Calculated properties

1. EtOH adsorbed on graphite(0001), associative (non-dissociative) adsorption at 0.77 nm⁻²: r2SCAN+rVV10 adsorption energy E_ads (negative = exothermic) -0.32 eV
2. Mo(C6H6)2 adsorbed on Si-terminated tetragonal MoSi2(112) precovered with 4.8 I per nm², 1.65 nm² cell: rev-vdW-DF2 (remark: includes a transfer of charge that depends on the cell, and is probably overstated) net charge of the adsorbed species by Bader analysis 0.53 e, adsorption-induced work function shift Δφ -1.66 eV, wavenumber of the stiffest harmonic adsorbate mode 3103 cm-1
3. the aqueous cleavage of the Si-N bond of SiF3-NHSi(OH)3 (a cluster model of silicon nitride) by water (helped by H3PO4), 3 further explicit waters, etchant at 1 mol/L, associative path: LC-ωPBE-D3(BJ)/SMD//B3LYP-D4 (remark: this method missed its lab check) Gibbs free energy of the product complex relative to the separated reactants at 25 °C -43.6 kJ mol⁻¹
4. O vacancy with 2 La in place of 2 Hf beside it near the interface of amorphous HfO2 on monolayer WS2, 1.1 Å deep in a-HfO₂, measured from interface 1: HSE06+D3(BJ) (remark: one site in one model) net spin moment, q = +1 1 μB, largest Hirshfeld-projected spin on any one atom, an O atom, charge state +1 0.46 μB
5. a Si dangling bond (backed by three C) with added O near the interface of SiO2 on the polar faces of 4H-SiC (model 3), 0.7 Å into the 4H-SiC from interface 1, the Si face, (0001), of 4H-SiC against SiO2: HISS (remark: one site in one model; a lower structure may be missing; the same calculation in HSE06 missed its lab check) E(0/-1) − EV in terms of the 4H-SiC valence band edge 1.19 eV
6. clean Cu(111) dosed with 9.1 Cl atoms per nm², one impact of a neutral 15 eV Ar atom, θ = 0°, impact point 0.1 Å from the centre of the largest gap among the topmost atoms, trajectory 0.09 Å from Cu 0.5 Å beneath the top and 1.39 Å from Cu 2.5 Å beneath the top, T = 0 K: r2SCAN molecular dynamics (remark: one trajectory, not a mean) largest depth attained by Ar along the inward normal from the uppermost host atom (negative above it) -0.85 Å, shortest distance reached between the projectile and any chlorine atom 3.17 Å, shortest distance reached between the projectile and any copper atom 1.49 Å, largest kinetic energy acquired by a recoiling Cu atom of the target 10.01 eV, largest kinetic energy acquired by a recoiling Cl atom of the target 0.02 eV
7. zb-ZnS(110) with one H₂S per outermost Zn, 1/3 dissociated into SH + H, Cl atom (in Cl5Si2; bonded to Si; accepting an H bond from S; one of 5 alike) of the adsorbed product of the step S-H* + Si2Cl6 → S-Si(SiCl3)Cl2* + HCl (SiCl3 = trichlorosilyl), areal coverage of 0.82 per square nanometer: HSE06 ΔSCF on r2SCAN+rVV10 geometries (remark: not checked against measurements; the surface is metastable, as it has a lower form; the product may have lower forms) Cl 2p3/2 XPS chemical shift referenced to the Cl atom bonded to Si in the free Si₂Cl₆ molecule -1.68 eV
8. alpha-Ge, Bi_Ge–C_Ge complex, at the measured lattice, charge +1, C3v symmetry, local vibrational mode: the highest of 2, 2-fold degenerate: r2SCAN harmonic vibrational frequency shift on substituting ¹³C for the defect's ¹²C -19.4 cm-1
9. self-trapped holes (a peroxide at charge +2) in amorphous InGaZnO4 (cooled at 270 K/ps), mean across valence-band-edge sites: HISS (remark: a learned potential made the glass; not checked against measurements, and a related check on crystals missed) (2+/0) transition level above the valence band 1.28 eV
10. β-Si3N4(0001) with 6.0 NH2 and 6.0 NH per nm², band of the symmetric C-H stretch of CH3 bonded to C (one mode per cell) at the reacting site after the step N-Hf(NH2)(NEtMe)2* + NH3 → N-Hf(NH2)2(NEtMe)* + HNEtMe (earlier: Hf(NEtMe)4 binds at N-H and loses NEtMe as HNEtMe, then NH3 replaces the grafted group's NEtMe with NH2, releasing HNEtMe), 1.5 nm² cell: PBEsol (remark: not checked against measurements; the product may have lower forms) per-cell infrared absorption intensity for light polarized normal to the surface 0.2 km/mol
11. fluorine-on-oxygen substitutional defect in amorphous indium-gallium-zinc oxide (In:Ga:Zn molar ratio of 4:2:3), at the oxygen site bound to gallium at 1.89 and 1.92 Å and to indium at 2.29 and 2.30 Å prior to defect formation: r2SCAN (remark: a learned potential made the glass; not checked against measurements; one site in one model) Fermi level, counted upwards from the conduction band minimum, at which the ion takes two electrons and parts into a neutral O vacancy and a distant ion (charge +1) 1.05 eV
12. decomposition of *CCHCHCHC to *CHCHCHC and *C on N-modified Ir(111) (N adatom coverage 3.9 nm⁻²), supercell area of 1.03 nm²: optB88-vdW//rev-vdW-DF2 (remark: not checked against measurements) reaction energy at infinite separation of the adsorbed species 1.37 eV
13. SiO₂(101) (α-cristobalite, OSiMe3: 2.4 nm⁻², OH: 2.4 nm⁻²), Cl atom (bonded to Sn; Cl-Sn 2.34 Å) of intact adsorbed SnCl4, areal coverage of 0.61 per square nanometer: r2SCAN ΔSCF on r2SCAN+rVV10 geometries (remark: its lab check passed, but had no case like this; one of several forms of this termination) Cl 2p3/2 binding energy (referenced to the vacuum level of the adsorbate-free surface, calibrated to one measured line) 204.06 eV
14. SnF₄ surface with (001) orientation, reaction Sn(Me2amd)2* + 2 F* → Sn vacancy + SnF2(Me2amd)2(g) (Me2amd = N,N'-dimethylacetamidinate) at a top Sn atom (originally bonded to 6 F), 1.65 nm² supercell: HSE06-D3(BJ)//r2SCAN+rVV10 (remark: not checked against measurements) etch product desorption energy 4.23 eV
15. w-AlN, Ca_Al–Ca_Al complex, charge 0, spin 1, about C1 symmetry, nucleus: Al with 4 N at 1.85 to 1.90 Å, 3.45 Å from the atom with the most spin: PBEsol on HSE06 geometries quadrupole coupling constant CQ(²⁷Al) 4.90 MHz, spin-up minus spin-down electron count in the atom's Voronoi cell -0.002 electrons
16. Si3N4 on the polar faces of GaN, N vacancy (charge +3; 4.0 Å into the amorphous Si3N4 from the interface at the N face (000-1) of GaN; nearest its centre are Si at 1.7 Å, N at 1.7 Å and N at 2.1 Å) in a stack: PBEsol on HSE06 geometries (remark: atoms' shifts narrowly missed their lab check; one small model of the interface) defect-induced initial-state N 1s CLS of a single atom at 2.6 Å from the centre of the defect 1.58 eV, defect-induced N 1s BE shift without final-state effects (one atom 2.9 Å from the defect center, lower signed value of the 2 site types there) 1.00 eV, initial-state N 1s core-level shift (CLS) in binding energy due to the defect for a single atom at 2.9 Å from its centre (higher in value of 2 inequivalent sites there) 1.71 eV, defect-induced initial-state N 1s CLS of a single atom at 3.0 Å from the centre of the defect 1.77 eV, defect-induced initial-state Si 2p CLS of a single atom at 3.0 Å from the centre of the defect 1.54 eV, defect-induced N 1s BE shift without final-state effects (one atom 3.1 Å from the defect center, lower signed value of the 2 site types there) 0.70 eV
17. zinc-blende InP (F-43m), N on P's site next to P on In's site, charge 0, atom: P with 3 P at 2.26 Å, part of the defect: r2SCAN net Bader charge on P in the ground state 0.12 e, change in P Bader charge relative to the perfect crystal 0.94 e
18. the reaction RhH(PF3)4* → Rh(PF3)4* + H* on Rh(111) precovered with 7.6 O per nm², 1.57 nm² cell: harmonic transition-state theory on RPBE//rev-vdW-DF2 (remark: an adsorbed state may be short-lived; it may split as it lands; the layer has a lower arrangement that the search missed; the search may have missed a lower arrangement of the layer; may be too fast, as any rise to the separated fragments isn't counted; the reactant is unbound in this method, so this means little) base-10 logarithm of the forward reaction rate constant in s⁻¹ at 200 °C -4.9, base-10 logarithm of the forward reaction rate constant in s⁻¹ at 300 °C -2.0, base-10 logarithm of the forward reaction rate constant in s⁻¹ at 400 °C 0.1
19. SiH₃CH₃* → SiH₂CH₃* + H* step on RhSi(011) with Si termination, MnP prototype, axes b < a < c, and 10.1 F per nm² preadsorbed, supercell area of 1.58 nm²: RPBE//rev-vdW-DF2 (remark: the surface itself rearranges; the layer rearranges into a lower form than its reference; the layer has a lower arrangement that the search missed; counts from the reactant's rearranged layer; may include a further rebuilding of the surface; the barrier may be too low, as DFT didn't follow the whole path; the reactant is unbound in this method, so this means little) activation energy from the adsorbed reactant 0.31 eV
20. vapor-phase conversion of AlCl₃ to Al(CH₃C(O)O)Cl₂ by protonolysis with CH₃C(O)OH (byproduct HCl): transition-state theory with Eckart tunneling on r2SCAN-D4//ωB97X-D3(BJ) (remark: the same calculation in ωB97M-V missed its lab check on rates; overstated, as the saddle lies below the reactants) common logarithm of the high-pressure limiting rate coefficient in cm³ molecule⁻¹ s⁻¹ at 100 °C -9.7, common logarithm of the high-pressure limiting rate coefficient in cm³ molecule⁻¹ s⁻¹ at 200 °C -10.4, common logarithm of the high-pressure limiting rate coefficient in cm³ molecule⁻¹ s⁻¹ at 300 °C -11.0, common logarithm of the high-pressure limiting rate coefficient in cm³ molecule⁻¹ s⁻¹ at 400 °C -11.4
21. amorphous In-Zn oxide (In:Zn = 5:1), Zn atom (bonded to 4 O; 3.55 Å from the defect) at an O vacancy (charge 0; the missing O was bonded to 3 In; nearest metals In at 1.8 Å, In at 1.9 Å, In at 2.2 Å, Zn at 3.4 Å and Zn at 3.5 Å): r2SCAN (remark: such values missed their lab check; a learned potential made the glass; it may ionize in a larger cell; includes a lasting rearrangement of the glass) electric quadrupole interaction constant C_Q(⁶⁷Zn) 37.7 MHz, quadrupolar asymmetry parameter ηQ 0.11
22. AlH(CH₃)₂* → AlH(CH₃)* + CH₃* on Br-precovered (8.6 nm⁻²) Al/Sc-terminated Al₃Sc(111), supercell area of 1.16 nm²: RPBE//rev-vdW-DF2 (remark: no saddle, and the path may rise further; the reactant is unbound in this method, so this means little) barrier along the proposed path, relative to the adsorbed reactant 1.51 eV
23. ferroelectric orthorhombic HfO₂, C_O–Hᵢ complex, charge 0, spin 1/2, on the O site with 3 Hf at a mean 2.10 Å, about C1 symmetry, nucleus: O with 3 Hf at 2.03 to 2.18 Å, 2.78 Å from the atom with the most spin: r2SCAN on HSE06 geometries (remark: this charge is never the stable one; the electron may be partly the host's own) ¹⁷O nuclear quadrupole coupling e²Qq/h 1.39 MHz, spin-up minus spin-down electron count in the atom's Voronoi cell 0.041 electrons
24. gaseous Co(CO)2(NO)(SMe2), name: dicarbonyl(dimethyl sulfide)(nitrosyl)cobalt: ωB97X-D3(BJ) zero-point vibrational energy 2.767 eV